First-principles data

Compound & System & Theory & Remark & Result \\
\hline
methylated a-SiO₂ representing SiOCH, with surface densities of 2.8 nm⁻² for Si-CH₃ and 1.4 nm⁻² for OH & reaction BuNH2 → C4H10N* + H* (by N-H scission, opening one of the surface's Si-O bonds; BuNH2 = butylamine), 1.45 nm² surface unit cell & optB88-vdW//r2SCAN+rVV10 & r2SCAN+rVV10 missed its lab check on barriers; a lower path may exist; one patch of a glass that a learned potential made; the slab may have a lower form & activation barrier from the adsorbed state 1.52 eV; ETS − E(separated reactants) 0.28 eV \\
(2×1)-reconstructed Si(100) surface with each dimer atom capped by a single F & etch step (*Si)2(*SiF)SiF + HCl(g) → (*Si)2SiClF + *SiHF (HCl breaking the Si-Si dimer bond), 1.18 nm² supercell & HSE06-D3(BJ)//r2SCAN+rVV10 with a ωB97M-V cluster correction & r2SCAN+rVV10 missed its lab check on barriers & activation energy from the adsorbed state 1.63 eV; relative TS energy (separated reactants = 0) 1.45 eV; Ea (reverse) 2.66 eV; effective barrier (largest energy rise from an earlier to a later state along the pathway) 1.63 eV \\
Si₀.₅Ge₀.₅(100)-(2×1) with one H per dimer atom & etch step (*Ge)2(*SiH)GeH + HF(g) → (*Ge)(*SiH)GeHF + *GeH (HF breaking the Ge-Ge back bond), surface unit cell of 1.22 nm² & rev-vdW-DF2//r2SCAN+rVV10 & r2SCAN+rVV10 missed its lab check on barriers; one random arrangement of the alloy & activation energy from the adsorbed state 1.56 eV; transition-state energy vs. reactants at infinite separation 1.38 eV; Eb,rev 1.05 eV; overall activation energy, taken as the largest climb from any state to a later one 1.56 eV \\
amorphous Al₂O₃ surface bearing 7.2 OH groups per nm² & reaction O-H* + CoCp(CO)2 → O-Co(CO)2* + CpH (CoCp(CO)2 = dicarbonyl(cyclopentadienyl)cobalt), 1.11 nm² surface unit cell & ωB97M-V//r2SCAN+rVV10 & r2SCAN+rVV10 missed its lab check on barriers; includes a surface proton's move; one patch of a glass that a learned potential made; the slab has a lower form & activation barrier from the adsorbed state 1.78 eV \\